[transition-state theory on rev-vdW-DF2//r²SCAN+rVV10] H-terminated Si(001)-(2×1) with rebonded SB steps, reaction SiCl2(g) + H* → SiHCl2* (insertion in a surface bond) at a surface Si atom that is rebonded to a step, in-plane supercell area 4.73 nm² (remark: not checked against measurements): log10 of the number of barrier crossings per second per free site from the gas at 1 Torr, 400 °C = 0.4, log10 of the number of barrier crossings per second per free site from the gas at 1 Torr, 600 °C = 0.7, log10 of the number of barrier crossings per second per free site from the gas at 1 Torr, 800 °C = 0.9, log10 of the number of barrier crossings per second per free site from the gas at 1 Torr, 1000 °C = 1.1, log10 of the rate constant in s⁻¹ from the adsorbed state at 400 °C = 6.9, log10 of the rate constant in s⁻¹ from the adsorbed state at 600 °C = 8.1